DFT results

ordered BaCd0.5Zn0.5 [Fm-3m, cubic]
functional: r²SCAN+rVV10
formation energy ΔEcp relative to the most competing phases: 25 meV atom⁻¹

BaCuF4 [Cmc21, orthorhombic]
functional: r²SCAN+rVV10
net magnetic moment μ: 0.00 μ_B/atom

Ga2GeMgPt2 [P-4m2, tetragonal]
functional: r²SCAN, from the optical spectrum
intraband plasma frequency: 6.62 eV

B2 AgZn
functional: PBEsol
twice the first moment of the Eliashberg function α²F(ω): 56 meV²
electron-phonon-coupling-weighted log-average phonon energy: 9.1 meV

CuGa2O4 [Cmmm]
functional: r2SCAN
remark: the magnetic order is undecided
max. atomic moment: 0.67 μ_B
μ_0M_s: 0.18 T
abs((N_↑ − N_↓)/(N_↑ + N_↓)) at EF: 86 %
energy change from FM to the most stable non-FM ordering: 4 meV per magnetic atom

Pd2CuAgH2 [Cmmm]
functional: r2SCAN
net magnetic moment μ: 0.00 μ_B/atom

ZnInCl3 [R3m]
functional: r2SCAN
computed smallest valence-to-conduction band separation at the same k-point: 2.91 eV

P2Rb3Sc [Ibam, orthorhombic]
functional: r2SCAN
volume per atom: 34.9 Å³ per atom

Br9Na3Sb2 [C2, monoclinic]
functional: r²SCAN+rVV10
net magnetic moment μ: 0.00 μ_B/atom

ClPSi [Pmn21, orthorhombic]
functional: r²SCAN+rVV10
formation energy from the elements: -0.71 eV atom⁻¹

CaLiN4PSi [I-4, tetragonal]
functional: r²SCAN+rVV10
D_calc: 3.15 g/cc
formation energy ΔEcp relative to the most competing phases: 9 meV atom⁻¹
E_coh per atom: 5.21 eV atom⁻¹

Ba2HgWO6 [I4/m]
functional: a calculation of effective masses (r²SCAN on HSE06's structure, without spin-orbit coupling)
hole effective mass in the lightest direction: 0.62 mₑ
hole effective mass in the heaviest direction: 3.36 mₑ
splitting between the top two valence bands at the VBM: 0.08 eV
minimum energy separation to the next conduction band for states near the CBM: 0.93 eV
smallest energy separation to the next band among states near the valence band maximum: 0.02 eV
energy separation between the CBM and the opposite-spin conduction band edge: 0.00 eV

AlC6SiSr2 [P-6m2, hexagonal], wavelength: 532, thickness: 10
functional: PBEsol, for the best-conducting or the mean polarisation
lowest plasmon excitation energy (polarization-averaged or polarized along the best-conducting direction): 7.91 eV

Ba3SbF4 [P4/mmm]
functional: r²SCAN+rVV10, for the best-conducting or the mean polarisation
lowest plasmon excitation energy (polarization-averaged or polarized along the best-conducting direction): 1.90 eV

Hg3Cl2 [I4/mmm]
functional: HSE06
computed bandgap: 2.44 eV

ScPdAu3 [Cm]
functional: r2SCAN
volume per atom: 17.2 Å³ per atom